Calculated properties

## gamma-gallium(II) selenide (space group R3m)
rVV10 results
remark: doubtful: it includes the strain energy of another functional's geometry
energy per atom referenced to the P-6m2 structure: -0.70 meV per atom

## indium monoselenide (space group F-43m)
r2SCAN+rVV10 results
remark: doubtful: it includes the strain energy of another functional's geometry
energy per atom referenced to the P-6m2 structure: 346.2 meV per atom